{"compound": "IrY6O12", "space_group": "R-3", "system": "Hf substitutional on Y, site fraction 1/12", "method": "r2SCAN meta-GGA", "computed largest energy gap near the Fermi level [eV]": 2.271, "computed HOMO-LUMO gap [eV]": 0.000}
{"compound": "Mo5Ta", "space_group": "P-3m1", "system": "(10-10) surface plane, slab thickness = 15.5 Å", "method": "HSEsol+SOC", "WF [eV]": 4.1}
{"compound": "CoNb2TiHf3Sb2", "space_group": "Amm2", "method": "OFR2", "density of states N(E) averaged over approximately EF ± 0.4 eV [states/eV per atom]": 0.651, "energy relative to the composition-weighted average of Hf3Ti3CoSb2 and Hf3Nb3CoSb2 in their P-62m forms [meV/atom]": -3.887}
{"compound": "CoRuTi2Si2", "space_group": "Pmn21", "method": "DFT-LDA", "density of states N(E) averaged over approximately EF ± 0.4 eV [states/eV per atom]": 0.721}
{"compound": "TiPdZn2", "space_group": "F-43m", "system": "neutral Ti vacancy, 32-atom cell", "method": "HSE03", "density of states N(E) averaged over approximately EF ± 0.4 eV [states/eV per atom]": 0.465}
{"compound": "Ba2Ir2BSn2", "space_group": "C2/m", "system": "Pb substitutional on Sn, site fraction 1/8", "method": "r2SCAN meta-GGA", "unit-cell parameter a [Å]": 12.46, "b lattice parameter [Å]": 4.619, "lattice parameter c [Å]": 8.162, "average bond length at the dopant site (3 nearest neighbors) [Å]": 2.740, "volume change per atom [%]": 0.318}
{"compound": "CoRh4", "space_group": "I4/m", "system": "(110) surface plane, slab thickness = 12.5 Å", "method": "r2SCAN meta-GGA", "WF [eV]": 4.5}
{"compound": "Ni6Ge2Si", "space_group": "P-62m", "system": "(10-10) surface plane, slab thickness = 11.1 Å", "method": "HSE06 hybrid DFT", "density of states N(E) averaged over approximately EF ± 0.2 eV [states/eV per atom]": 0.285}
{"compound": "Zn2WTi5", "space_group": "I4/mmm", "system": "Nb substitutional on Ti (next to 8 Ti, 2 W and 4 Zn), site fraction 1/20", "method": "r2SCAN meta-GGA", "unit-cell parameter a [Å]": 4.527, "lattice parameter c [Å]": 12.48, "average bond length at the dopant site (14 nearest neighbors) [Å]": 2.938, "volume change per atom [%]": 0.135}
{"compound": "monazite-type LaAsO4", "space_group": "P21/c", "system": "neutral As vacancy, 24-atom cell", "method": "HSE06 hybrid DFT", "computed largest energy gap near the Fermi level [eV]": 3.229, "computed HOMO-LUMO gap [eV]": 3.229, "net spin magnetic moment per cell [Bohr magnetons]": 1, "largest on-site spin moment [Bohr magnetons]": 0.321}
{"compound": "Ti5TaIr2", "space_group": "P-4m2", "method": "HSE12s", "density of states N(E) averaged over approximately EF ± 0.4 eV [states/eV per atom]": 0.826}
{"compound": "RbGeSbBr6", "space_group": "P312", "system": "neutral F at an interstitial site, 27-site supercell", "method": "HSE06 hybrid DFT", "computed largest energy gap near the Fermi level [eV]": 2.458, "computed HOMO-LUMO gap [eV]": 0.019, "largest on-site spin moment [Bohr magnetons]": 0.056}
{"compound": "BiCuCa", "space_group": "P-62m", "system": "(10-10) surface plane, slab thickness = 12.4 Å", "method": "HSE06 hybrid DFT", "remark": "doubtful: it includes the strain energy of another functional's geometry", "surface energy σ [J/m^2]": 0.7}
{"compound": "Rh4MoZr5", "space_group": "P4/mmm", "method": "GGA-PBEsol", "heat of formation [eV atom⁻¹]": -0.6}
{"compound": "Ni2CuAl4", "space_group": "R3m", "system": "neutral Cu-on-Ni antisite (next to 3 Al, 3 Cu and 6 Ni), 28-atom cell", "method": "TM", "density of states N(E) averaged over approximately EF ± 0.4 eV [states/eV per atom]": 0.439}
{"compound": "AuPtMg2Ba", "space_group": "Fmm2", "method": "SCAN+rVV10", "density of states N(E) averaged over approximately EF ± 0.4 eV [states/eV per atom]": 0.400}